At the MACE-MPA-0 (machine-learned potential) level, Al5P2Sb3 [Imm2, orthorhombic] shows a V/N of 26 Å³ per atom. According to HSE06, Cu2ZnSiSSe3 [Cm] (Cm order with 50% unlike pairs) has a formation enthalpy of -0.6 eV atom⁻¹. At the MS-PBEl level, MgZnSn2As4 [Fmm2, orthorhombic] (remark: doubtful: the gap is so narrow that the bands may be crossed or inverted) shows a calculated band gap Eg of 0.1 eV. According to HSE06, LiTiNO [Pmmn, orthorhombic] has a calculated smallest direct gap of 2.247 eV. At the rVV10 level, C2H18CdN2O12S2 [P-1, triclinic] (under biaxial strain of +1.6% in the (001) plane, other dimensions fixed) shows a strain energy per atom of 1.207 meV/atom and a mean in-plane stress (negative in compression) of 1.268 GPa. According to PBEsol, ScGe2 [Cmcm, orthorhombic] has a DOS within ~0.2 eV of EF of 0.381 states/eV per atom. According to HSE06, Y2Zr2O7 [Fd-3m, cubic] (under uniaxial strain of +3.6% in the [001] direction, other dimensions fixed) has a calculated smallest direct gap of 4.503 eV, a strain energy per atom of 15.82 meV/atom and a uniaxial normal stress (compression negative) of 10.97 GPa. At the PBEsol+SOC level, NdScSb [I4/mmm, tetragonal] shows a net spin moment of 1.6 μB/atom. According to MACE-MPA-0 (machine-learned potential), Ca2TiSnPN3 [Pm] has a bulk modulus of 93 GPa. According to PBEsol, GaAlBP3 [Cm, monoclinic] (in the GaAlBAs3 lattice) has a bulk modulus of 57 GPa. At the r2SCAN level, CaPbAg4Ge2S8 [P222] shows a hole effective mass (harmonic mean over directions) of 0.413 m0. According to PBEsol, Ru3RhCo6 [P3m1, trigonal] (under uniaxial strain of +4.5% in the [1-100] direction, other dimensions fixed) has a DOS within ~0.2 eV of EF of 1.128 states/eV per atom, a spin polarisation near the Fermi level of -11.64 %, a largest single-site spin moment (m_max) of 1.730 μ_B, a strain energy per atom of 39.91 meV/atom and a uniaxial normal stress (compression negative) of 18.39 GPa.